Q: What does DFT (r2SCAN) give for the praseodymium zirconium fluoride PrZr3F15 (R3m, #160)?
A: The ⟨q_Bader⟩(Pr) is 2.49 e, the ⟨q_Bader⟩(Zr) is 2.92 e and the ⟨q_Bader⟩(F) is -0.75 e.

Task: estimate the DFT (r2SCAN) result for CoRh6Pt (P4/mmm).
Answer: ⟨q_Bader⟩(Co) 0.50 e, ⟨q_Bader⟩(Rh) -0.03 e and ⟨q_Bader⟩(Pt) -0.31 e

Q: What does r2SCAN+rVV10 give for the strontium antimonide Sr3Sb (Pnma, #62)?
A: The ⟨q_Bader⟩(Sr) is 0.76 e and the ⟨q_Bader⟩(Sb) is -2.28 e.

Q: What does r2SCAN+rVV10 give for Y4CTe3 (Cmmm)?
A: The ⟨q_Bader⟩(Y) is 1.69 e, the ⟨q_Bader⟩(C) is -2.44 e and the ⟨q_Bader⟩(Te) is -1.44 e.

Q: What does r2SCAN+rVV10 give for ReSe2Cl12 (Fdd2, #43)?
A: The ⟨q_Bader⟩(Re) is 1.83 e, the ⟨q_Bader⟩(Se) is 1.32 e and the ⟨q_Bader⟩(Cl) is -0.37 e.

Q: What does DFT (r2SCAN) give for YCoNi2 intermetallic (R-3m, #166)?
A: The ⟨q_Bader⟩(Y) is 1.57 e, the ⟨q_Bader⟩(Co) is -0.33 e and the ⟨q_Bader⟩(Ni) is -0.62 e.

Task: estimate the DFT (r2SCAN) result for Fe7Ir intermetallic (I4/mmm, #139).
Answer: ⟨q_Bader⟩(Fe) 0.18 e and ⟨q_Bader⟩(Ir) -1.25 e

Q: What does r2SCAN+rVV10 give for C20H15FN2O2 (P-1, #2)?
A: The ⟨q_Bader⟩(C) is 0.18 e, the ⟨q_Bader⟩(H) is 0.06 e, the ⟨q_Bader⟩(O) is -1.15 e, the ⟨q_Bader⟩(N) is -0.79 e and the ⟨q_Bader⟩(F) is -0.69 e.